Simulation summary

Crystal & Symmetry & Theory & Result \\
\hline
LaZr$_2$Zn & P4mm, #99 & r2SCAN meta-GGA & volume-normalised absorption cross-section of a small spherical particle in water over 400–700 nm 16 μm²/μm³; volume-normalised absorption cross-section of a small spherical particle in water over 700–1350 nm 3.8 μm²/μm³ \\
Zn2FeWO6 & P21/c & HSE06 hybrid DFT & maximum magnitude of the atomic-sphere moment μ(Fe) 3.40 Bohr magnetons \\
IrCs2Cl2F4 & I4/mmm, #139 & r2SCAN+rVV10 & site-resolved magnetic moment (Ir) 0.52 Bohr magnetons; site-resolved magnetic moment (F) 0.06 Bohr magnetons \\
Y$_6$In$_5$Sn & Immm, #71 & r2SCAN meta-GGA & DOS(E$_F$) (with SOC) 0.47 per eV per atom \\
PbGd$_2$F$_8$ & C2/m, #12 & r2SCAN meta-GGA & ΔE$_f$ -3.88 eV/atom \\
C$_{10}$H$_{12}$CdCl$_2$CuN$_4$O$_7$ & P-1, #2 & r2SCAN+rVV10 & ΔE$_f$ -0.55 eV/atom \\
LaNiPtSn2 & P4/nmm & r2SCAN meta-GGA & DOS(E$_F$) (with SOC) 0.57 per eV per atom \\
Ca$_3$Pt$_9$SiB$_2$ & P-3m1, #164 & r2SCAN meta-GGA & density of electronic states at ε$_F$ 0.27 per eV per atom \\
Sr$_3$Ag$_3$Zn$_2$ & Cmcm, #63 & r2SCAN meta-GGA & mean Bader charge on strontium atoms 1.31 e; mean Bader charge on silver atoms -1.04 e; mean Bader charge on zinc atoms -0.40 e \\
Li$_2$TaO$_3$ & Fddd, #70 & r2SCAN meta-GGA & energy offset between the first and second valence bands 0.30 eV \\
Zn3TcZr4 & P4/mmm, #123 & r2SCAN meta-GGA & V$_{zz}$(Tc) 3.63 ×10²¹ V/m²; technetium electric field gradient (EFG) asymmetry parameter 0.00; modulus of the technetium nuclear quadrupole coupling e²Qq/h 11.3 MHz; maximum technetium nuclear quadrupole resonance (NQR) frequency 1.88 MHz \\
Gd$_4$RhIn & F-43m, #216 & r2SCAN meta-GGA & V$_{zz}$(Rh) 10.7 ×10²¹ V/m²; rhodium electric field gradient (EFG) asymmetry parameter 0.24; V$_{zz}$(In) 9.37 ×10²¹ V/m²; indium electric field gradient (EFG) asymmetry parameter 0.00; modulus of the indium nuclear quadrupole coupling e²Qq/h 175 MHz; maximum indium nuclear quadrupole resonance (NQR) frequency 29.2 MHz \\
BiMnCr2O8 & Cmmm & r2SCAN+U & shortest Mn–O distance 1.89 Å; shortest Cr–O distance 1.92 Å; shortest Bi–O distance 2.05 Å \\
Pd$_3$Ge$_2$ & Cmcm, #63 & r2SCAN meta-GGA & reflectance at a wavelength of 450 nm 52 %; reflectance at a wavelength of 550 nm 57 %; reflectance at a wavelength of 633 nm 58 %; reflectance at a wavelength of 650 nm 59 % \\
CoNi6Rh2 & C2/m & r2SCAN meta-GGA & second-order elastic constant C$_{46}$ 9.5 GPa \\
C$_{10}$H$_{17}$NO & P-1, #2 & r2SCAN+rVV10 & electron effective mass at 8° from [10−1] 4.7 m0; electron effective mass at 17° from [101] 11 m0 \\